DFT results

At the DFT (r2SCAN) level, La3Pt2NiIn3 intermetallic [#189] shows a N(E) within ~0.2 eV of E_F of 0.773 states/eV per atom.
According to DFT (r2SCAN), TaNbPt4 intermetallic [#65] has a mean atomic volume of 16.2 Å³/atom.
According to DFT (PBEsol), a neutral Ag-on-Pd antisite (site 1 of 3) in Pd3AgSe6 [R3] (40-atom cell) (remark: doubtful) has a N(E) within ~0.4 eV of E_F of 0.458 states/eV per atom.
According to r2SCAN+SOC, the niobium palladium sulfide Nb2PdS6 [#12] (remark: doubtful: it includes the strain energy of another functional's geometry) has an E_form of -0.98 eV per atom.
According to DFT (r2SCAN), Ga_Al (next to 3 Ag, 5 Al and 5 Cu) in AgCu2Al5 intermetallic [#8] (1 in 15) has a substitution energy E_sub of 0.27 eV.
According to HISS, the (010) facet of Ru3CuAl8 intermetallic [#71] (4.2 Å film) has a N(E) within ~0.2 eV of E_F of 0.141 states/eV per atom.
According to r2SCAN+SOC, Pb substituting for Bi in Sc4ZrNi2Bi [Fmmm] (1 in 4) (remark: doubtful: it includes the strain energy of another functional's geometry) has a substitution energy E_sub of 0.30 eV.
At the DFT (PBEsol) level, the (100) facet of erbium cobalt silicide ErCo2Si2 [#139] (3.8 Å film) shows a N(E) within ~0.2 eV of E_F of 2.142 states/eV per atom, a spin polarization around the Fermi energy of -62.28 % and a largest single-site spin moment (m_max) of 2.478 μB.